DFT results

## AlN(101̄0) surface with each top-layer Al capped by one OH and each top-layer N by one H, band of the O-H stretch of OH bonded to Al (one mode per cell) at the reacting site after the step O-H* + HfCl4 → O-HfCl3* + HCl, cell covering 0.9 square nanometres
PBEsol results
remark: the product may have lower forms
harmonic wavenumber: 3715 cm-1

## hydroxylated α-Al2O3(0001), with 15.3 bridging OH per nm², band of the O-H stretch of hydrogen-bonded OH bonded to two Al (the 3rd highest in wavenumber of 4 such; one mode per cell) at the reacting site after the step O-H* + (O)2HfCl2* → (O)3HfCl* + HCl (earlier: HfCl4 binds at O-H and loses Cl as HCl, then the grafted group loses Cl as HCl to another O-H), 1.4 nm² cell
PBEsol results
remark: such values missed their lab check in r2SCAN+rVV10; the product may have lower forms
harmonic wavenumber: 3519 cm-1

## zinc-blende ZnTe, Al dopant on a Zn site adjacent to a P dopant on a Te site, charge 0, C3v symmetry, local vibrational mode: the 4th highest of 6 found about its light atoms, shared by the defect's Al and P
r2SCAN results
remark: the defect has a further local mode, which wasn't calculated; further local modes may be missing
harmonic wavenumber: 242 cm-1

## β-Si₃N₄(0001) with surface densities of 6.0 nm⁻² for NH₂ and 6.0 nm⁻² for NH, band of the scissor of NH2 bonded to Si (one mode per cell) at the reacting site after the step N-H* + HfCl4 → N-HfCl3* + HCl, cell covering 1.5 square nanometres
rev-vdW-DF2 results
remark: such values missed their lab check in r2SCAN+rVV10; the product may have lower forms
harmonic wavenumber: 1510 cm-1

## bare rhodium (111) substrate, band of the antisymmetric deformation of CH3 bonded to O (2 modes per cell) at the reacting site before the step OMe* → O* + CH3* (earlier: OMe is adsorbed alone), cell covering 1.0 square nanometres
rev-vdW-DF2 results
remark: such values missed their lab check in r2SCAN+rVV10
harmonic wavenumber (intensity-weighted mean): 1419 cm-1

## low-cristobalite SiO₂(101) (single-silanol coverage: 4.9 nm⁻²), band of the N-C stretch of CH3 bonded to N (one mode per cell) at the reacting site after the step O-HfCl3* + MeNH2 → O-HfCl2(NHMe)* + HCl (earlier: HfCl4 binds at O-H and loses Cl as HCl), cell covering 1.6 square nanometres
r2SCAN+rVV10 results
remark: such values missed their lab check in r2SCAN+rVV10; the product may have lower forms
harmonic wavenumber: 1084 cm-1

## O/Ir(111) at θ = 1/4 ML, fcc hollow sites, (2×2), band of the C-H stretch of CH2 bonded to two C (the highest in wavenumber of 3 such; 2 modes per cell) at the reacting site after the step Ru(EtCp)2 → C14H17Ru* + H* (Ru(EtCp)2 dissociates at a C-H bond of an ethyl's CH3), cell covering 1.0 square nanometres
PBEsol results
remark: such values missed their lab check in r2SCAN+rVV10; the product may have lower forms
harmonic wavenumber (intensity-weighted mean): 2939 cm-1

## B3 aluminum arsenide, C dopant on an As site adjacent to a Te dopant on an As site, charge 0, Cs symmetry, local vibrational mode: the 12th highest of 13 found about its light atoms, mostly of atoms other than the defect's C, in a phonon gap
r2SCAN results
remark: its lab check passed, but had no case like this; further local modes may be missing
harmonic wavenumber: 259 cm-1
harmonic wavenumber (¹³C in place of ¹²C at the defect's C): 258 cm-1

## sphalerite zinc selenide, N dopant on a Se site adjacent to a vacant Se site, charge -1, Cs symmetry, local vibrational mode: the highest of 4, mainly a stretch of Zn-N
RPBE at r2SCAN's lattice results
remark: the structure may be metastable in r2SCAN
harmonic wavenumber (64-site cell, one k-point): 580 cm-1

## 2H-molybdenum disulfide, C dopant on a S site adjacent to a C dopant on a S site, 2H polytype, at the measured lattice, charge -1, D3h symmetry, local vibrational mode: the 3rd highest of 5, shared by the defect's C and C, 2-fold degenerate
RPBE results
harmonic wavenumber: 631 cm-1

## monoclinic HfO2 [P21/c], S on O's site next to Ti on Hf's site, charge +4, at a 3-fold site of O, C1 symmetry, local vibrational mode: the 2nd highest of 2, mainly a stretch of O-S
HSE06 at r2SCAN's lattice results
remark: its lab check passed, but had no case like this; may lie within the host's longitudinal optical band
harmonic wavenumber: 899 cm-1

## H–Ge(111) (one Ge–H bond per surface Ge), band of the symmetric Mo-O stretch of O bonded to Mo (one mode per cell) at the reacting site after the step Ge-H* + MoO2Cl2 → Ge-MoO2Cl* + HCl, cell covering 1.2 square nanometres
rev-vdW-DF2 results
remark: the product may have lower forms
harmonic wavenumber: 971 cm-1